| formula | case | theory | remark | result |
|---|---|---|---|---|
| polar orthorhombic (Pca21) HfO2 with Gd on 12.5% of the cation sites and compensating vacancies on 3.12% of the O sites | (001) film at +2% biaxial strain, one quasi-random Hf28Gd4O62 cell | r2SCAN+rVV10 | - | average dynamical charge of Gd, Born (transverse) 3.98 e; average dynamical charge of Hf, Born (transverse) 5.13 e; average dynamical charge of O, Born (transverse) -2.58 e |
| Pca2_1 ZrO₂:(Gd,Ge) with 12.5% Gd and 6.25% Ge on the cation sublattice and 3.12% charge-compensating V_O on the O sublattice | stress-free, one quasi-random Zr26Gd4Ge2O62 cell | r2SCAN+rVV10 | the polar phase is strongly distorted | average dynamical charge of Gd, Born (transverse) 4.06 e; average dynamical charge of Zr, Born (transverse) 5.31 e; average dynamical charge of Ge, Born (transverse) 3.93 e; average dynamical charge of O, Born (transverse) -2.62 e |
| tetragonal (P42/nmc) HfO2 with Gd on 6.25% of the cation sites and compensating vacancies on 1.56% of the O sites | clamped to the polar phase's (111) plane at +2% biaxial strain, in its own lowest orientation, one quasi-random Hf30Gd2O63 cell | r2SCAN+rVV10 | the tetragonal cell is distorted, and is tetragonal only on average | average dynamical charge of Gd, Born (transverse) 4.00 e; average dynamical charge of Hf, Born (transverse) 5.17 e; average dynamical charge of O, Born (transverse) -2.59 e |
| Gd-doped m-Hf₀.₅Zr₀.₅O₂ (P21/c), 6.25 cat% Gd, with 1.56% compensating O vacancies | clamped to the polar phase's (001) plane at -2% biaxial strain, in its own lowest orientation, one quasi-random Hf15Zr15Gd2O63 cell | r2SCAN+rVV10 | - | average dynamical charge of Gd, Born (transverse) 3.96 e; average dynamical charge of Hf, Born (transverse) 5.15 e; average dynamical charge of Zr, Born (transverse) 5.24 e; average dynamical charge of O, Born (transverse) -2.60 e |